Within PET-OMAD-S (machine-learned potential), Fe2P-type BaI₂ is found to have an elastic constant C44 of 12.34 GPa.
hexagonal-diamond Ge [P63/mmc] (started as lonsdaleite) was studied in DFT-LDA (remark: doubtful), where its elastic constant C44 equals 43.23 GPa, its Poisson's ratio (Hill average) equals 0.222, its Vickers hardness (empirical estimate) equals 7.572 GPa, its longitudinal speed of sound in a polycrystal equals 5.040 km/s, its transverse speed of sound in a polycrystal equals 3.012 km/s and its elastic Debye temperature equals 355.1 K. Experimentally, Ge (3-layer polytype, Fd-3m) has a Debye temperature of 360 K (calorimetric, fitted where Cm = half of 3R). Experimentally, Ge (Fd-3m) has a Poisson's ratio of 0.28 and a longitudinal speed of sound of 5.5 km/s (single crystal). Experimentally, Ge (cubic, Fd-3m) has a transverse speed of sound of 3.207 km/s (0 K). Experimentally, Ge (diamond, Fd-3m) has a Vickers hardness of 780 kgf/mm².
Cu2InGaO4 [P-3m1] was studied in DFT (PBEsol), where its elastic constant C44 equals 22.61 GPa, its Poisson's ratio (Hill average) equals 0.364, its longitudinal speed of sound in a polycrystal equals 5.674 km/s, its transverse speed of sound in a polycrystal equals 2.624 km/s and its elastic Debye temperature equals 381.2 K.
tetragonal CuCoErB₂ [I-4m2] was studied in MACE-MPA-0 (machine-learned potential), where its elastic constant C44 equals 90.15 GPa, its Poisson's ratio (Hill average) equals 0.261, its longitudinal speed of sound in a polycrystal equals 5.444 km/s, its transverse speed of sound in a polycrystal equals 3.095 km/s and its elastic Debye temperature equals 457.4 K.
hexagonal NbTaN₂ [P-6] was studied in SevenNet-0 (machine-learned potential), where its elastic constant C44 equals 107.2 GPa.
hexagonal MoHfLi₂O₄ [P-6m2] was studied in SevenNet-l3i5 (machine-learned potential), where its elastic constant C44 equals 13.39 GPa.
cubic RuTi [Pm-3m] (on the lattice of HfRu) was studied in optB88-vdW, where its elastic constant C44 equals 45.37 GPa, its Poisson's ratio (Hill average) equals 0.245, its longitudinal speed of sound in a polycrystal equals 5.093 km/s, its transverse speed of sound in a polycrystal equals 2.960 km/s and its elastic Debye temperature equals 379.9 K.
Within MACE-MPA-0 (machine-learned potential), rhombohedral NbZr₄N₅ [R-3m] is found to have an elastic constant C44 of 145.2 GPa, a Poisson's ratio (Hill average) of 0.308, a longitudinal speed of sound in a polycrystal of 7.507 km/s, a transverse speed of sound in a polycrystal of 3.956 km/s and an elastic Debye temperature of 575.6 K.
tetragonal BiAgK₂Sb₂ [P-4m2] was studied in PET-MAD-S 1.6 (machine-learned potential) (remark: doubtful: it relaxed to a cell whose proportions differ from the given one's by over 8%), where its elastic constant C44 equals 7.67 GPa, its Poisson's ratio (Hill average) equals 0.335, its longitudinal speed of sound in a polycrystal equals 2.484 km/s, its transverse speed of sound in a polycrystal equals 1.238 km/s and its elastic Debye temperature equals 126.5 K.
Within MACE-MPA-0 (machine-learned potential), tetragonal VTaC₂ [P4/mmm] is found to have an elastic constant C44 of 149.5 GPa, a Poisson's ratio (Hill average) of 0.258, a longitudinal speed of sound in a polycrystal of 7.507 km/s, a transverse speed of sound in a polycrystal of 4.285 km/s and an elastic Debye temperature of 653.8 K.
Within MACE-MPA-0 (machine-learned potential), Ti4S7Te [R3m] is found to have an elastic constant C44 of 24.85 GPa.
Within MACE-MPA-0 (machine-learned potential), rhombohedral PbSnSi₆ [R3m] is found to have an elastic constant C44 of 22.04 GPa, a Poisson's ratio (Hill average) of 0.328, a longitudinal speed of sound in a polycrystal of 4.663 km/s, a transverse speed of sound in a polycrystal of 2.360 km/s and an elastic Debye temperature of 272.0 K.
Within DFT (PBEsol), cubic AlCu₂Ag [Fm-3m] is found to have an elastic constant C44 of 77.75 GPa, a Drude plasma energy (mean over directions) of 9.141 eV, a resistivity times mean free path, ρλ (mean over directions) of 7.551 10⁻¹⁶ Ω m² and a Poisson's ratio (Hill average) of 0.414.
Within MACE-MPA-0 (machine-learned potential), tetragonal VZr₂HfN₄ [P4mm] is found to have an elastic constant C44 of 91.41 GPa.
Within PET-OMat-S (machine-learned potential), rhombohedral Ga₅P₃As₂ [R3m] is found to have an elastic constant C44 of 39.09 GPa.
Within EAM (force field), FeCoPtNi [P4mm] is found to have an elastic constant C44 of 121.4 GPa and a Poisson's ratio (Hill average) of 0.356.
trigonal Al₃P₂As [P3m1] was studied in GFN1-xTB (tight binding), where its elastic constant C44 equals 29.73 GPa.
CuAu-ordered Ga2PAs [P-4m2] was studied in GFN1-xTB (tight binding), where its elastic constant C44 equals 41.59 GPa, its Poisson's ratio (Hill average) equals 0.273, its Vickers hardness (empirical estimate) equals 5.067 GPa, its longitudinal speed of sound in a polycrystal equals 4.947 km/s, its transverse speed of sound in a polycrystal equals 2.763 km/s and its elastic Debye temperature equals 321.2 K.
Within DFT (PBE), cubic Pd₂LiSb [Fm-3m] is found to have an elastic constant C44 of 52.85 GPa and a Poisson's ratio (Hill average) of 0.376.
AuCu3-type Pd₃Sc was studied in DFT (PBEsol), where its elastic constant C44 equals 97.18 GPa, its Poisson's ratio (Hill average) equals 0.315, its longitudinal speed of sound in a polycrystal equals 5.179 km/s, its transverse speed of sound in a polycrystal equals 2.692 km/s and its elastic Debye temperature equals 360.9 K.
Within DFT-LDA, trigonal Hg₂SSe [P3m1] (remark: doubtful) is found to have an elastic constant C44 of 12.56 GPa, a Poisson's ratio (Hill average) of 0.386, a longitudinal speed of sound in a polycrystal of 3.148 km/s, a transverse speed of sound in a polycrystal of 1.356 km/s and an elastic Debye temperature of 153.2 K.
cubic CuMg₃O₄ [Pm-3m] (on the lattice of Mg3CdO4) was studied in r2SCAN meta-GGA, where its elastic constant C44 equals 114.4 GPa, its largest spin moment on one atom equals 0.174 μB, its Poisson's ratio (Hill average) equals 0.219, its longitudinal speed of sound in a polycrystal equals 6.816 km/s, its transverse speed of sound in a polycrystal equals 4.090 km/s and its elastic Debye temperature equals 613.3 K.
Within PET-OMat-S (machine-learned potential), rhombohedral AlBNAs [R3m] is found to have an elastic constant C44 of 67.62 GPa.
Ga3Al2InN3P3 [P31m] was studied in DFT (PBE), where its elastic constant C44 equals 47.15 GPa, its Poisson's ratio (Hill average) equals 0.277, its Vickers hardness (empirical estimate) equals 8.229 GPa, its longitudinal speed of sound in a polycrystal equals 6.370 km/s, its transverse speed of sound in a polycrystal equals 3.539 km/s and its elastic Debye temperature equals 462.7 K.